| crystal | system | theory | remark | activation barrier [eV] |
|---|---|---|---|---|
| amorphous SiO2 with 4.1 OH per nm² | reaction O-H* + (O)2AlEt* → (O)3Al* + C2H6 (later ligand exchange; following O-H* + AlEt3 → O-AlEt2* + C2H6 and then O-H* + O-AlEt2* → (O)2AlEt* + C2H6; the grafted Al is bonded to two O of the surface), 1.45 nm² cell | r2SCAN+rVV10 | this method missed its lab check on barriers; may be largely strain; one patch of a glass that a learned potential made | 1.29 |